Calculated properties

[r2SCAN+U] Ca3ZnCoO6 [R-3c]: mean atomic volume = 11.3 Å³/atom
[HSE06] Li2Mg4BiSbTe2 [Cm]: calculated direct gap E_g^dir = 1.91 eV
[r2SCAN+rVV10] K2TeSe2 [Cmc2_1]: calculated density = 3.86 g cm⁻³, energy relative to competing phases = -47 meV per atom, cohesive energy per atom = 2.93 eV/atom
[r²SCAN] (10-14) Fe2IrPd surface [R-3m]: γ_surf = 1.92 J m⁻²